DFT results

Al(CH3CH(CH2)CH3)2* + RuCl2(CO)3* → Al(CH3CH(CH2)CH3)2Cl* + RuCl(CO)3* on the Al/Ru-terminated RuAl(110) surface
functional: harmonic transition-state theory on r²SCAN+rVV10//rev-vdW-DF2
remark: the same calculation in rev-vdW-DF2 missed its lab check on barriers; the saddle has no imaginary mode on a rigid slab; the slab's lower magnetic state isn't used
log10 of the forward rate constant in s⁻¹ (200 °C, per site at unit coverages): 10.2
log10 of the forward rate constant in s⁻¹ (300 °C, per site at unit coverages): 10.6
log10 of the forward rate constant in s⁻¹ (400 °C, per site at unit coverages): 10.8
log10 of the backward rate constant in s⁻¹ (300 °C, per site at unit coverages): 3.1

WC in P-6m2, no. 187, isolated [0001] wire in vacuum, 0.43 nm in diameter,, 4 atoms per unit cell, composition W2C2
functional: r2SCAN
remark: partly reconstructed from the ideal cut; magnetic here, unlike the bulk, perhaps spuriously
mean change in bond length on relaxing from the ideal cut: -9.2 %
largest distance between nuclei across the wire: 4.1 Å

non-crystalline In2O3, O atom (bonded to 4 In; 2.58 Å from the defect) at interstitial H (charge -1; as H on metal; nearest metals In at 1.8 Å, In at 2.0 Å, In at 2.9 Å, In at 3.1 Å and In at 3.1 Å)
functional: r2SCAN
remark: not checked against measurements; a learned potential made the glass; usually not the lowest form at this charge; includes a lasting rearrangement of the glass; without the cell's charged background, about 0.2 eV higher per unit of positive charge; with the core hole its sign may differ
initial-state O 1s binding-energy shift (relative to its element's mean in the defect-free film): -0.07 eV
initial-state O 1s binding-energy shift (relative to the same atom without the defect): -0.24 eV

amorphous InZnO_x (In/Zn = 1/2), O atom (neighbours Zn at 1.92 Å (which has 3 O), Zn at 1.96 Å (4 O), Zn at 2.03 Å (4 O), Zn at 2.06 Å (5 O); 2.75 Å from the defect) at an O vacancy (charge +2; the missing O was bonded to 1 In and 3 Zn; nearest metals In at 2.3 Å, Zn at 2.4 Å, Zn at 2.5 Å, Zn at 2.7 Å and Zn at 3.3 Å)
functional: r²SCAN with half a core hole
remark: such values missed their lab check; a learned potential made the glass
shift of the onset of the O K-edge absorption (relative to the same atom without the defect): -0.16 eV
shift of the centroid of the O K-edge absorption (relative to the same atom without the defect): -0.13 eV

SiBr3NH2 + NH3 → SiBr2(NH2)2 + HBr (gas-phase protonolysis)
functional: transition-state theory with Eckart tunneling on ωB97M-V//ωB97X-D3(BJ)
remark: this method missed its lab check on rates
log10 of the rate constant in cm³ molecule⁻¹ s⁻¹ (100 °C, high-pressure limit): -16.9
log10 of the rate constant in cm³ molecule⁻¹ s⁻¹ (200 °C, high-pressure limit): -16.4
log10 of the rate constant in cm³ molecule⁻¹ s⁻¹ (300 °C, high-pressure limit): -16.0
log10 of the rate constant in cm³ molecule⁻¹ s⁻¹ (400 °C, high-pressure limit): -15.7

NiSi in Pnma, no. 62, carbon atoms inserted at random interstitial positions, 12.0 per 100 host sites, initial site from a DFT search
functional: PBEsol
remark: the interstitials may not be on their most stable site; a cell changed shape, which a film might not allow; not fully relaxed
change in energy per interstitial (if begun instead on the site that a learned potential chose): 0.04 eV

isolated Ru adatom at the A step of stepped Ru(0001), the step having a square microfacet and Si in every third edge site
functional: transition-state theory on r²SCAN+rVV10 with PBEsol's prefactor
remark: this method missed its lab check on barriers; functionals disagree on its spin; the slab's magnetism may be an artefact; the added element's arrangement is assumed
rate per path of descending the step by a hop (25 °C): 0.27 s⁻¹
rate per path of descending the step by a hop (100 °C): 110 s⁻¹
rate per path of descending the step by a hop (250 °C): 100000 s⁻¹
rate per path of descending the step by a hop (400 °C): 4.7e+06 s⁻¹

Ni substituting for Cu at the coincidence interface of Al-terminated θ-CuAl2(001) with Ta-terminated WC-type TaN(0001), substituting on the most compressed Cu site, one solute atom per 1.08 nm², matched at 3:15 surface cells, rotated by 15°, TaN strained by 0.1% and -3.7%
functional: r2SCAN
remark: not checked against measurements; an idealized interface, with no sites tried inside the TaN
segregation energy from a substitutional site in bulk CuAl2 (negative if bound): 0.03 eV

low-density non-crystalline InGaZnO4 (mass density 5.24 g/cm³), In atom (bonded to 5 O; 2.65 Å from the defect) at an O vacancy with one H 2.8 Å away (charge -1; as H on metal; the missing O was bonded to 2 Ga and 2 Zn; the metals nearest to the vacant site are Ga at 1.5 Å, Ga at 1.6 Å, Zn at 2.5 Å, Zn at 2.8 Å and Ga at 3.6 Å)
functional: r2SCAN
remark: not checked against measurements; a learned potential made the glass; metals trap two of the electrons, and in HSE06 such forms are almost never as stable as charge +1; without the cell's charged background, about 0.2 eV higher per unit of positive charge; with the core hole its sign may differ
initial-state In 1s binding-energy shift (relative to its element's mean in the defect-free film): 0.05 eV
initial-state In 1s binding-energy shift (relative to the same atom without the defect): -0.05 eV

α-cristobalite SiO2(101) with 4.9 single silanols per nm², N atom (in C6H19N3OTa; bonded to 2 C and Ta; N-C 1.45 to 1.46 Å, N-Ta 2.00 Å) of the adsorbed product of the step O-Ta(NMe2)4* + H2O → O-Ta(NMe2)3(OH)* + HNMe2 (earlier: Ta(NMe2)5 binds at O-H and loses NMe2 as HNMe2), coverage 0.61 per nm²
functional: PBEsol ΔSCF on r²SCAN+rVV10 geometries
remark: not checked against measurements; the product may have lower forms
core-level N 1s binding-energy shift (relative to N bonded to 2 C and Ta in gaseous Ta(NMe2)5, a mean over 5 such atoms): 0.72 eV

Al-doped monoclinic HfO2 (P21/c) with Al on 12.5% of cation sites and charge-compensating vacancies on 3.12% of O sites, coherent with the (111) plane of the polar phase at 0% biaxial strain, in its own most stable orientation, one SQS supercell (Hf28Al4O62)
functional: r²SCAN+rVV10
remark: not checked against measurements; a more distorted form of the stress-free polar phase is lower
energy relative to the polar Pca21 film: -15.8 meV per formula unit

Si3N4(0001) (β phase) covered by NH2 at 6.0 per nm² and NH at 6.0 per nm², etch step (*N)2(*NH)SiF + HF(g) + iPrOH(g) → (*N)2SiF2···*NH2 + CH3(CH(CH3)(OH))(g) (HF adding across the Si-N back bond (to *NH), with iPrOH as the proton's relay), in-plane supercell area: 1.50 nm2
functional: r²SCAN+rVV10
remark: this method missed its lab check on barriers
activation barrier (from the adsorbed state): 1.30 eV
transition-state energy (relative to the separated reactants): -0.14 eV
reverse barrier (from the adsorbed products): 0.52 eV
overall barrier (largest rise from any state to a later one, desorption included): 1.50 eV

Zn substituting for Hf near the a-HfO2/a-InGaZnO4 interface, 0.5 Å deep in the a-HfO2 layer measured from interface 2, bonded to 8 O
functional: HSE06
remark: one site in one model; includes a wider rearrangement of the stack; involves a charge at which the stack's own anions bond to each other; not converged with the cell's size; this method missed its lab check
effective correlation energy U (charge +1): -0.25 eV
effective correlation energy U (charge 0): 0.61 eV

antipolar orthorhombic (Pbca) ZrO2 with Sc on 12.5% of the cation sites and compensating vacancies on 3.12% of the O sites, clamped to the polar phase's (001) plane at +2% biaxial strain, in its own lowest orientation, one quasi-random Zr28Sc4O62 cell
functional: r2SCAN
remark: not checked against measurements; the polar phase is strongly distorted
energy relative to the polar Pca21 film: -8.9 meV per formula unit

HfSiO4 in I41/amd, Fe on Hf's site, in its lowest form at each charge
functional: HSE06
remark: not checked against measurements
relaxation volume (charge -2, Fermi level at the valence band top): 4.6 Å³
relaxation volume (charge -2, Fermi level at the conduction band bottom): -3.3 Å³

bare C54-TiSi2(001), N atom (bonded to 2 C and Ti, and to Ti of the surface; one of 2 alike) of intact adsorbed Ti(NMe2)4, coverage 0.64 per nm²
functional: PBEsol ΔSCF on r²SCAN+rVV10 geometries
remark: not checked against measurements; the thin slab distorts; the surface is metastable, as it has a lower form; partly dissociated, with a bond stretched by over 18%
core-level N 1s binding-energy shift (relative to N bonded to 2 C and Ti in gaseous Ti(NMe2)4, after adding the adsorbate-free surface's work function): -0.91 eV